Calculated properties

Crystal  Symmetry  Case  Functional  Remark  Formation energy [eV]
trigonal In2Ga4As5Sb  P3m1  neutral indium vacancy (next to 4 As), 36-atom supercell, referenced to the pure elements  PBE  doubtful: it includes the strain energy of another functional's geometry  1.9
rock salt indium mononitride  -  neutral nitrogen vacancy, In-rich case, periodic cell with 32 atoms  PBEsol  -  1.7
rhombohedral FePtSi4  R-3m  neutral silicon vacancy (3-fold site), 24-atom supercell, referenced to the pure elements  PBEsol  -  2.4
tetragonal LuRu2Si2  I4/mmm  neutral lutetium-on-ruthenium antisite defect, 25-atom supercell, referenced to the pure elements  PET-MAD-S 1.6 (machine-learned potential)  -  2.5
ScInAl2N4  P2/m  neutral Sc-on-Al antisite (site 1 of 2), 32-atom cell, from the pure elements  MS2  doubtful: it includes the strain energy of another functional's geometry  -1.0
tetragonal Hf2Nb2C2PN  I4/mmm  neutral nitrogen-on-phosphorus antisite defect, 32-atom supercell, referenced to the pure elements  PBE  doubtful: it includes the strain energy of another functional's geometry  -2.7
cubic Ti6AlTlN2  Fm-3m  neutral thallium vacancy, 40-atom supercell, referenced to the pure elements  optB86b-vdW  doubtful: it includes the strain energy of another functional's geometry  2.2
hexagonal Li11Mg  P-6m2  neutral boron interstitial, Li-rich case, periodic cell with 48 atoms  PBEsol  -  1.7
Zr4Ru2N  Fd-3m  neutral Zr vacancy (6-fold site), 28-atom cell, from the pure elements  r2SCAN  -  3.2
monoclinic W2Mo2S7Se  Pm  neutral tungsten-on-molybdenum antisite defect (next to 6 S), 24-atom supercell, referenced to the pure elements  PBE+D3(BJ)  -  0.2
orthorhombic MgSiP2O8  Amm2  neutral phosphorus vacancy (site 2 of 2), 24-atom supercell, referenced to the pure elements  SevenNet-l3i5 (machine-learned potential)  -  11.8
rhombohedral Li2ZrTeO6  R3  neutral zirconium vacancy, 40-atom supercell, referenced to the pure elements  MACE-MPA-0 (machine-learned potential)  -  15.2
BiSbSeTe2  R3m  neutral Bi-on-Sb antisite, under +2.4% of biaxial strain in the (0001) plane, 35-atom cell, from the pure elements  MACE-MPA-0+D3(BJ) (machine-learned potential)  -  -0.3
monoclinic GaAl3PAs3  Pm  neutral aluminum-on-phosphorus antisite defect, 32-atom supercell, referenced to the pure elements  PBEsol  -  3.8
InGa2Al2Sb5  Cm  neutral Al-on-Ga antisite (site 2 of 2), 30-atom cell, from the pure elements  PBE  -  0.0
SnGe4SeTe4  Cm  neutral Sn interstitial, 30-atom cell, from the pure elements  r2SCAN+rVV10  -  2.1
orthorhombic Mg2ZnO3  Immm  neutral oxygen vacancy (site 2 of 2), 30-atom supercell, referenced to the pure elements  SevenNet-l3i5 (machine-learned potential)  -  5.6
tetragonal K2TaNbO6  P4/mmm  neutral hydrogen interstitial, 30-atom supercell, referenced to the pure elements  SevenNet-l3i5+D3(BJ) (machine-learned potential)  -  0.6
monoclinic Pb4SnSe5  C2/m  neutral tin-on-lead antisite defect (site 1 of 2), 30-atom supercell, referenced to the pure elements  PBEsol  -  0.2
Sn2Si3  Cm  neutral Si vacancy (site 1 of 6), 30-atom cell, Si-rich  MACE-MPA-0 (machine-learned potential)  -  -0.6
orthorhombic Sn2GeSi7  Imm2  neutral germanium-on-silicon antisite defect (site 4 of 7), 30-atom supercell, referenced to the pure elements  PBEsol  -  0.0
monoclinic NaLiY2Se4  C2/m  neutral native yttrium interstitial, 32-atom supercell, referenced to the pure elements  AM05  doubtful: it includes the strain energy of another functional's geometry  -0.1
monoclinic WMoS2Se2  Cm  neutral tungsten vacancy, 36-atom supercell, referenced to the pure elements  r2SCAN+rVV10  doubtful: it includes the strain energy of another functional's geometry  6.2
tetragonal Sn3Ge  P-4m2  neutral germanium vacancy, biaxially strained by -1.6% in the (001) plane, supercell of 32 atoms, germanium-rich  PBE  -  1.3
rhombohedral Si2CGe  R3m  neutral silicon vacancy (4-fold site), 28-atom supercell, referenced to the pure elements  LDA  -  -2.1
tetragonal GeSi2N4  I-42d  neutral hydrogen interstitial, 28-atom supercell, referenced to the pure elements  PBE+D3(BJ)  doubtful: it includes the strain energy of another functional's geometry  2.1
tetragonal Pt2CuAl  P4/mmm  neutral platinum vacancy, 32-atom supercell, referenced to the pure elements  PBEsol  -  2.1
orthorhombic CrTiS4  Cmmm  neutral titanium vacancy, 24-atom supercell, referenced to the pure elements  PBE  -  6.3
baddeleyite (zirconium(IV) oxide)  -  neutral oxygen vacancy (3-fold site), Zr-rich case, periodic cell with 24 atoms  PET-OMAD-S (machine-learned potential)  -  1.3
trigonal TiTaNbC3  P3m1  neutral niobium-on-titanium antisite defect, 24-atom supercell, referenced to the pure elements  PET-OMat-S (machine-learned potential)  -  0.8
orthorhombic LiAuO  Cmme  neutral gold vacancy, 24-atom supercell, referenced to the pure elements  vdW-DF-cx  doubtful: it includes the strain energy of another functional's geometry  0.7
orthorhombic Al6P2AsSb3  Pmm2  neutral aluminum vacancy (site 1 of 6), 24-atom supercell, referenced to the pure elements  LDA  doubtful: it includes the strain energy of another functional's geometry  4.5